DFT results

- GaSrLi (I4/mmm): DFT-r2SCAN unscreened plasma energy of free electrons 3.10 eV, least unscreened plasma energy over polarisations 1.42 eV, lowest plasmon 10.57 eV, plasmonic quality −ε1/ε2 at 633 nm 0.24, sunlight absorbed by an opaque piece 47 %, daylight through a 10 nm film 28 %
- Ti6PdSe2 (P-62m): DFT-r2SCAN unscreened plasma energy of free electrons 2.70 eV, least unscreened plasma energy over polarisations 1.48 eV, lowest plasmon 6.24 eV, plasmonic quality −ε1/ε2 at 633 nm 0.17, sunlight absorbed by an opaque piece 39 %, daylight through a 10 nm film 21 %